DFT-r2SCAN predicts that BaMg6Sn4 (P-6m2) has an absorption cross section per particle volume (C_abs/V) for a small sphere immersed in water, 400 to 700 nm of 8.7 μm²/μm³ and an absorption cross section per particle volume (C_abs/V) for a small sphere immersed in water, 700 to 1350 nm of 4.9 μm²/μm³. DFT-r2SCAN gives Sr2Zn4In3Ga (P-4m2) an absorption cross section per particle volume (C_abs/V) for a small sphere immersed in water, 400 to 700 nm of 16 μm²/μm³ and an absorption cross section per particle volume (C_abs/V) for a small sphere immersed in water, 700 to 1350 nm of 6.0 μm²/μm³. DFT-r2SCAN gives LiCu3MnS4 (P-43m) an absorption cross section per particle volume (C_abs/V) for a small sphere immersed in water, 400 to 700 nm of 11 μm²/μm³ and an absorption cross section per particle volume (C_abs/V) for a small sphere immersed in water, 700 to 1350 nm of 16 μm²/μm³. DFT-r2SCAN gives Rh2GeAs (Pmc21) an absorption cross section per particle volume (C_abs/V) for a small sphere immersed in water, 400 to 700 nm of 11 μm²/μm³ and an absorption cross section per particle volume (C_abs/V) for a small sphere immersed in water, 700 to 1350 nm of 3.1 μm²/μm³. DFT-r2SCAN gives BaAu2Ga2Sn (P-3m1) an absorption cross section per particle volume (C_abs/V) for a small sphere immersed in water, 400 to 700 nm of 14 μm²/μm³ and an absorption cross section per particle volume (C_abs/V) for a small sphere immersed in water, 700 to 1350 nm of 3.1 μm²/μm³. DFT-r2SCAN gives ScPd2In2 (P-3m1) an absorption cross section per particle volume (C_abs/V) for a small sphere immersed in water, 400 to 700 nm of 14 μm²/μm³ and an absorption cross section per particle volume (C_abs/V) for a small sphere immersed in water, 700 to 1350 nm of 6.0 μm²/μm³. DFT-r2SCAN gives LiNpCu2P2 (P-3m1) an absorption cross section per particle volume (C_abs/V) for a small sphere immersed in water, 400 to 700 nm of 12 μm²/μm³ and an absorption cross section per particle volume (C_abs/V) for a small sphere immersed in water, 700 to 1350 nm of 4.2 μm²/μm³. DFT-r2SCAN gives ScZr2Ni2 (C2/m) an absorption cross section per particle volume (C_abs/V) for a small sphere immersed in water, 400 to 700 nm of 15 μm²/μm³ and an absorption cross section per particle volume (C_abs/V) for a small sphere immersed in water, 700 to 1350 nm of 5.2 μm²/μm³. DFT-r2SCAN predicts that Ni3Zn3Ge (R-3m) has an absorption cross section per particle volume (C_abs/V) for a small sphere immersed in water, 400 to 700 nm of 28 μm²/μm³ and an absorption cross section per particle volume (C_abs/V) for a small sphere immersed in water, 700 to 1350 nm of 5.3 μm²/μm³. DFT-r2SCAN predicts that YSc2Cu4Ge4 (Immm) has an absorption cross section per particle volume (C_abs/V) for a small sphere immersed in water, 400 to 700 nm of 11 μm²/μm³ and an absorption cross section per particle volume (C_abs/V) for a small sphere immersed in water, 700 to 1350 nm of 4.9 μm²/μm³. DFT-r2SCAN gives Sc6C2NS2 (C2/m) an absorption cross section per particle volume (C_abs/V) for a small sphere immersed in water, 400 to 700 nm of 14 μm²/μm³ and an absorption cross section per particle volume (C_abs/V) for a small sphere immersed in water, 700 to 1350 nm of 10 μm²/μm³. DFT-r2SCAN predicts that MoRhCu (Imm2) has an absorption cross section per particle volume (C_abs/V) for a small sphere immersed in water, 400 to 700 nm of 8.6 μm²/μm³ and an absorption cross section per particle volume (C_abs/V) for a small sphere immersed in water, 700 to 1350 nm of 3.9 μm²/μm³.